Simulation summary

Calculations on Mg3Ag5 (P2/m) with r2SCAN yield an E_f of -0.15 eV atom⁻¹.